Simulation summary

Ru3Ta in Imm2
functional: DFT-r2SCAN
permittivity at 633 nm (ε1): -0.34
permittivity at 633 nm (ε2): 44

K3GdBr6 in C2
functional: r2SCAN+rVV10
mean Bader basin volume (K): 21.9 Å³
mean Bader basin volume (Gd): 17.1 Å³
mean Bader basin volume (Br): 44.5 Å³

Zr2Hf3CaN6 in C2/m
functional: DFT-r2SCAN
volume: 12.1 Å³ per atom

Li3FrS2 in C2/m
functional: DFT-r2SCAN
hole mass (at 14° from the normal to the ab plane): 0.68 m_e
hole mass (along b): 3.1 m_e
hole mass (at 14° from a): 4.3 m_e

Bi14MoO24 in P1
functional: DFT-r2SCAN
distance to the next valence band: 0.01 eV

Ti2Ni2Sb in P4/mbm
functional: DFT-r2SCAN
permittivity at 633 nm (ε1): 0.11
permittivity at 633 nm (ε2): 33

AgPdYLa in F-43m
functional: DFT-r2SCAN
mean Bader basin volume (La): 22.6 Å³
mean Bader basin volume (Y): 17.4 Å³
mean Bader basin volume (Pd): 29.9 Å³
mean Bader basin volume (Ag): 27.9 Å³

CsScF4 in Pmmn
functional: DFT-r2SCAN
nearest neighbours (Sc–F): 1.97 Å
nearest neighbours (Cs–F): 3.04 Å

U2Tl3LiS6 in C2/m
functional: r2SCAN+rVV10
nearest neighbours (U–S): 2.69 Å
nearest neighbours (Li–S): 2.76 Å
nearest neighbours (Tl–S): 3.17 Å

Fe2Ba2As2N in C2/m
functional: DFT-r2SCAN
electrons per atom (filled shells, As 4p): 4.4
band centre from the valence band top (filled shells, As 4p): -2.44 eV
electrons per atom (filled shells, N 2p): 4.4
band centre from the valence band top (filled shells, N 2p): -3.30 eV

PuScCsBr6 in C2
functional: r2SCAN+rVV10
energy above hull: 55 meV/atom
cohesive energy: 3.88 eV/atom
density: 4.13 g/cm³
formation energy with spin-orbit coupling: -1.898 eV/atom

silver fluoride in P63/mcm
functional: DFT-r2SCAN
electrons per atom (filled shells, Ag 4d): 9.8
band centre from the valence band top (filled shells, Ag 4d): -1.97 eV
electrons per atom (filled shells, F 2p): 5.7
band centre from the valence band top (filled shells, F 2p): -3.72 eV

Ir4MgB4 in P42/nmc
functional: DFT-r2SCAN
states at the Fermi level per eV per atom of its element (Ir 5d): 0.43
states at the Fermi level per eV per atom of its element (B 2p): 0.16

Ga3PdCa3Si2 in P-62m
functional: DFT-r2SCAN
shear modulus: 48.9 GPa
Young's modulus: 119 GPa
Poisson ratio: 0.22
density: 4.58 g/cm³
hydrostatic bulk modulus: 70.1 GPa
universal anisotropy index: 0.27

IrBa2SbN in P4/mmm
functional: r2SCAN+rVV10
mean Bader basin volume (Ba): 26.4 Å³
mean Bader basin volume (Ir): 28.0 Å³
mean Bader basin volume (Sb): 42.3 Å³
mean Bader basin volume (N): 13.3 Å³

Rb2SnO2 in P212121
functional: DFT-r2SCAN
hole mass (along a): 1.8 m_e
hole mass (along b): 2.0 m_e
hole mass (along c): 2.4 m_e